formula & space group & functional & calculated band gap [eV] \\
\hline
SnV2(P2O7)2 & P1 & DFT-HSE06 & 3.16 \\
Cs2NiCo3F12 & C2/m & DFT-HSE06 & 1.47 \\
FrYMnSe3 & Cmcm & r2SCAN+rVV10 & 2.11 \\
Au5InGe & P4/mmm & DFT-HSE06 & 0.00 \\
BaGd2NiO5 & Immm & DFT-HSE06 & 3.59 \\
CrWO4 & Pc & DFT-HSE06 & 0.70 \\
CsIrTaO6 & Imma & DFT-HSE06 & 1.41 \\
EuBrCl2 & Pm & DFT-HSE06 & 1.01 \\
TaF5 & Pnma & r2SCAN+rVV10 & 6.54 \\
C16H8O10Sc2 & I4122 & DFT-HSE06 & 4.05 \\
ZnIn2GeO6 & R3 & DFT-HSE06 & 3.23 \\
Ba2PdF6 & Cmce & GW (G₀W₀@r2SCAN) & 5.79 \\
In2HfF6 & C2/m & DFT-HSE06 & 3.24 \\
LaCoIn & C2/m & DFT-r2SCAN & 0.00 \\
Sc2Mg2Pd3 & R-3m & DFT-r2SCAN & 0.00 \\
Tl2PbPu3O12 & C2 & DFT-HSE06 & 2.48 \\